Simulation summary

r2SCAN+D3(BJ) gives GaTa2C in R-3m an enthalpy of formation of -0.5 eV atom⁻¹. PET-OMat-S (machine-learned potential) predicts that AuTeH in P-1 (remark: doubtful: it includes the strain energy of another functional's geometry) has an enthalpy of formation of -0.1 eV atom⁻¹. GGA-PBEsol predicts that Ta3Mo5 in P-4m2 has an enthalpy of formation of -0.1 eV atom⁻¹. MACE-MPA-0 (machine-learned potential) gives TaNb3Au in Cm an enthalpy of formation of 0.0 eV atom⁻¹. vdW-DF-cx gives In2Al3As3Bi2 in Imm2 (remark: doubtful: it includes the strain energy of another functional's geometry) an enthalpy of formation of -0.1 eV atom⁻¹. LDA gives PbCd2Se2S in Cm (remark: doubtful: it includes the strain energy of another functional's geometry) an enthalpy of formation of -0.4 eV atom⁻¹. r²SCAN predicts that ZnCo4Zr3 in R-3m has an enthalpy of formation of -0.3 eV atom⁻¹. RPA@r2SCAN gives CoZr2Si2 in Immm an enthalpy of formation of -0.8 eV atom⁻¹. r²SCAN gives Li2RbH3 in Immm an enthalpy of formation of -0.4 eV atom⁻¹. LDA predicts that Ga2MgO4 in R3m (remark: doubtful: it includes the strain energy of another functional's geometry) has an enthalpy of formation of -2.4 eV atom⁻¹. MACE-MPA-0 (machine-learned potential) predicts that ReAgO4 in I-4 has an enthalpy of formation of -1.4 eV atom⁻¹. When ReAgO4 (I41/a) is measured, the formation enthalpy is -176 kcal/mol (298 K). MS2 gives Mg2Cu3Ni in P-3m1 (remark: doubtful: it includes the strain energy of another functional's geometry) an enthalpy of formation of 0.2 eV atom⁻¹. GGA-PBEsol gives AgRuLa2C in P4/mmm an enthalpy of formation of -0.2 eV atom⁻¹. GGA-PBEsol gives In2NiCa in Cmcm an enthalpy of formation of -0.4 eV atom⁻¹. GGA-PBEsol gives PtCa2N2 in I4/mmm an enthalpy of formation of -0.8 eV atom⁻¹. rev-vdW-DF2 predicts that Ag2AuMg4 in R-3m (remark: doubtful: it includes the strain energy of another functional's geometry) has an enthalpy of formation of -0.3 eV atom⁻¹. LDA predicts that Zr2SSeTe2 in Imm2 has an enthalpy of formation of -1.0 eV atom⁻¹. MS2 gives Al2ZrSi in I4/mmm (remark: doubtful: it includes the strain energy of another functional's geometry) an enthalpy of formation of -0.4 eV atom⁻¹. LDA predicts that RuYSi in P4/nmm has an enthalpy of formation of -0.9 eV atom⁻¹. r²SCAN predicts that AlTiIn2Sb2P2 in P1 has an enthalpy of formation of -0.3 eV atom⁻¹. rVV10 predicts that Zr3S2Se4 in P3m1 has an enthalpy of formation of -1.4 eV atom⁻¹. r²SCAN predicts that MgGeSe2 in R-3m has an enthalpy of formation of -0.8 eV atom⁻¹. AM05 gives Ru2MgB2 in P4/mbm an enthalpy of formation of -0.3 eV atom⁻¹. GGA-PBEsol gives Sn4Te5 in I4/m an enthalpy of formation of -0.2 eV atom⁻¹. RPA@r2SCAN predicts that NiAs-type MgTe has an enthalpy of formation of -1.1 eV atom⁻¹. As measured, MgTe (wurtzite (B4), P63mc) has a formation enthalpy of -208 kJ/mol (298 K). r2SCAN+SOC predicts that Zr3Li in P63/mmc has an enthalpy of formation of 0.3 eV atom⁻¹. LDA gives Sc2In3GaN6 in C2/m (remark: doubtful: it includes the strain energy of another functional's geometry) an enthalpy of formation of -1.0 eV atom⁻¹. BEEF-vdW gives Ni2HfP2 in I4/mmm an enthalpy of formation of -0.7 eV atom⁻¹. LDA predicts that PdTi2ScN in I4/mcm has an enthalpy of formation of -1.3 eV atom⁻¹. GAM predicts that Be4KAs3 in P4/mmm has an enthalpy of formation of 0.2 eV atom⁻¹. SevenNet-l3i5 (machine-learned potential) predicts that Cd2Zn2S3Te in R3m has an enthalpy of formation of -0.6 eV atom⁻¹. GGA-PBEsol predicts that ordered La2Se2.75S0.25 in Pm has an enthalpy of formation of -2.1 eV atom⁻¹.